First-principles data

[optB88-vdW on rev-vdW-DF2 geometries] bare tetragonal SrTiO3(001), TiO2-ended, ordered monolayer of the sulfonic acid C4H10O3S (R-SO3H → RSO3* + H*, R = butyl, H* on a surface anion) (remark: not checked against measurements; a small difference, which magnifies errors): energy change per molecule added on taking the packing density from 2.20 to 3.30 per nm² (negative if energy is released) = -3.4 eV, energy change per molecule added on taking the packing density from 3.30 to 4.95 per nm² (negative if energy is released) = -1.1 eV
[r²SCAN+rVV10 on rev-vdW-DF2 geometries] uncoated MgO(100) substrate, ordered monolayer of the carboxylic acid C13H26O2 (R-COOH → RCOO* + H*, R = dodecyl, H* on a surface anion) (remark: not checked against measurements; a small difference, which magnifies errors): energy change per molecule added on taking the packing density from 3.25 to 3.79 per nm² (negative if energy is released) = -2.6 eV, energy change per molecule added on taking the packing density from 3.79 to 4.55 per nm² (negative if energy is released) = -3.2 eV
[BEEF-vdW on rev-vdW-DF2 geometries] unmodified copper (110), ordered monolayer of the carboxylic acid C9H18O2 (R-COOH → RCOO* + ½ H2, R = octyl) (remark: not checked against measurements; a thicker slab binds a little more weakly; a small difference, which magnifies errors): energy change per molecule added on taking the packing density from 3.72 to 4.46 per nm² (negative if energy is released) = -1.6 eV, energy change per molecule added on taking the packing density from 4.46 to 5.58 per nm² (negative if energy is released) = 0.0 eV
[optB88-vdW on rev-vdW-DF2 geometries] uncoated rutile-phase GeO2(110), ordered monolayer of the thiol C18H38S (R-SH → RS* + H*, R = octadecyl, H* on a surface anion) (remark: not checked against measurements; sensitive to the slab's thickness; a small difference, which magnifies errors): energy change per molecule added on taking the packing density from 2.80 to 3.74 per nm² (negative if energy is released) = -2.7 eV